DFT results

- Be3Co8Ta3 in Fm-3m: DFT (r2SCAN) (remark: the magnetic order is undecided) net magnetic moment 0.00 μB/atom